According to PBEsol, the FeCoSi$_{4}$(11-20) surface (space group R-3m) (7.6 Å thick layer) (remark: doubtful) has an electron work function of 4.90 eV. At the PBE+D3(BJ) level, the S$_\text{P}$ defect (site 1 of 3) in As$_{4}$P$_{3}$Cl$_{3}$ (space group Pc) (1 out of 12) shows a computed width of the largest electronic gap close to E$_{F}$ of 0.431 eV and a computed energy gap between occupied and unoccupied states of 0.000 eV. According to HSE06+D3(BJ), the Mg$_{4}$Se$_{3}$Te(010) surface (space group Cm) (4.3 Å thick layer) has an E$_{vac}$ − E$_{VBM}$ of 6.79 eV. At the rSCAN level, the wurtzite InN(10-10) surface (12.4 Å thick layer) shows an E$_{vac}$ − E$_{CBM}$ of 5.03 eV. When InN (P63mc) is measured, the electron affinity is 5.8 eV. At the PET-OMAD-S+D3(BJ) (machine-learned potential) level, the Al$_{5}$P$_{4}$As(100) surface (space group I-4) (13.2 Å thick layer) shows a surface formation energy of 1.79 J/m². According to revTPSS, the F$_\text{i}^{0}$ defect in HfZr$_{3}$O$_{8}$ (space group I-42m) (supercell of 24 atoms) has a net magnetic moment of the simulation cell (spin only) of 1 Bohr magnetons and a max. atomic spin moment m$_{s}$ of 0.431 Bohr magnetons. According to SevenNet-0 (machine-learned potential), InGa4As5 (space group I-4) has a shear modulus (VRH average) of 23.28 GPa, a Hill-averaged Young's modulus of 60.95 GPa, an elastic stiffness constant C$_{11}$ of 80.63 GPa, an elastic stiffness constant C$_{12}$ of 37.63 GPa, an elastic stiffness constant C$_{13}$ of 41.16 GPa and an elastic stiffness constant C$_{33}$ of 77.36 GPa. At the PBEsol level, the AgCuAl(11-20) surface (space group P3m1) (4.2 Å thick layer) shows an electronic density of states near the Fermi level (within about 0.2 eV) of 0.543 states/eV per atom. At the HSE06@PBE level, Pb2TeS (space group R-3m) (under -1.5% of biaxial strain in the (0001) plane ({111} on the underlying cubic axes)) shows a computed width of the largest electronic gap close to E$_{F}$ of 0.711 eV and a computed energy gap between occupied and unoccupied states of 0.711 eV. According to PBE0@PBE, scheelite-type SrMoO$_{4}$ has a computed width of the largest electronic gap close to E$_{F}$ of 6.332 eV and a computed energy gap between occupied and unoccupied states of 6.332 eV. At the optB88-vdW level, a 2D sheet of GeBiSbTe4 (space group R3m, no. 160) (layer number N = 1) (remark: doubtful) shows an E$_{vac}$ − E$_{VBM}$ of 5.52 eV. At the LDA level, the (010) surface of HfZrO4 (space group P21/c) (7.3 Å film) (remark: doubtful: it includes the strain energy of another functional's geometry) shows a surface formation energy of 1.64 J/m².